Crystal	Space group	Case	Theory	Remark	Result
KHo(CO3)2	C2/c	neutral Ho vacancy, Ho-rich	DFT (r2SCAN)	ends as K on Ho's site, 4.5 Å from a vacancy of K	defect formation enthalpy ΔH_f 15.01 eV
triclinic AuGaSb	P-1	-	DFT (r2SCAN)	-	electric field gradient V_zz at Au -13.0 ×10²¹ V/m²; asymmetry parameter η of the Au EFG tensor 0.93; magnitude of the Au quadrupole coupling constant 172 MHz; maximum gold nuclear quadrupole resonance (NQR) frequency 97.7 MHz
Sr4Bi2S	Cmce	-	r²SCAN with spin–orbit coupling	The undoped crystal's own electrons and holes change the coefficient by 10 μV/K or more up to 10¹⁸ per cm³ at 900 K, and the second set's often at heavier doping and lower temperature too. Those values hang on the gap, and on giving electrons and holes the same relaxation time. r2SCAN usually makes a gap too narrow. HSE06 gives these bands a gap of 0.62 eV	intrinsic S at T = 300 K (DOS scattering model) -989 uV/K
BaCuScTe2Se	Cmcm	Se vacancy	DD-RSH-CAM	further charges may be stable	(2+/0) level relative to the valence band maximum 0.73 eV; (2+/0) level's depth below the conduction band minimum 0.49 eV
MgInGaF6	P312	-	DFT (r2SCAN)	-	one-dimensional rms displacement of Mg atoms at 0 K 0.055 Å; one-dimensional rms displacement of In atoms at 0 K 0.057 Å; one-dimensional rms displacement of Ga atoms at 0 K 0.043 Å; one-dimensional rms displacement of F atoms at 0 K 0.067 Å
tetragonal LaAuSi3	I4mm	-	DFT (r2SCAN)	-	electric field gradient V_zz at Au -6.74 ×10²¹ V/m²; asymmetry parameter η of the Au EFG tensor 0.00
tetragonal ThOs2Ge2	I4/mmm	-	DFT (r2SCAN)	-	magnitude of the Os quadrupole coupling constant 115 MHz; maximum osmium nuclear quadrupole resonance (NQR) frequency 57.7 MHz
orthorhombic BaPdPu2S4	Cmcm	-	DFT (r2SCAN)	-	spin splitting between the valence band edges 0.29 eV; opposite-spin CBM relative to the overall CBM 0.71 eV